* Y3Te2Se (I4/mmm), (110) surface, 8.9 Å film: GAM calculated band-gap energy 0.0 eV
* tantalum diarsenide, (101)-oriented film, ~10 Å thick, outermost As replaced by Ge: DFT-r2SCAN WF 4.7 eV
* In2Al3P3As2 (Imm2), (010) surface, 8.1 Å film: EV93 electron affinity 3.7 eV
* Ag2Ba4Pt (P-1), neutral vacancy on the Ba sublattice (V_Ba) (next to 3 Ag and 2 Pt), 35-atom simulation cell: DFT-HSE06 electronic density of states near the Fermi level (within about 0.4 eV) 0.517 states/eV per atom
* In2Mg5Sn2 (C2/m), (001)-oriented surface, t_film = 12.4 Å: DFT-r2SCAN electronic density of states near the Fermi level (within about 0.2 eV) 0.372 states/eV per atom
* stannite Cu2SiTe4Zn (I-42m), Ag substituting for Cu (Ag_Cu), substitution level 1/8: DFT-HSE06 energy of substitution 0.3 eV
* Bi2MnO8Pd3 (P-1), Sb substituting for Bi (Sb_Bi), substitution level 1/4: DFT-r2SCAN electronic density of states near the Fermi level (within about 0.4 eV) 0.156 states/eV per atom, spin polarization near the Fermi level 20.30 %, total spin magnetic moment of the cell 6.028 μ_B, largest local spin magnetic moment μ_spin 2.807 μ_B
* CIrV2 (P63/mmc), (11-20)-oriented surface, t_film = 7.1 Å: DFT-HSE06 calculated band-gap energy 0.0 eV